Computed values

Formula; Space group; System; Functional; Result
ZnSnSb2; I-42d; (110) surface, 8.9 Å film; revPBE+D3(BJ); ionisation energy 4.42 eV
WMoS3Te; Pm; -; PET-OMat-S+D3(BJ) (machine-learned potential); lowest ω_opt(Γ) (< 0 if imaginary) 121.5 1/cm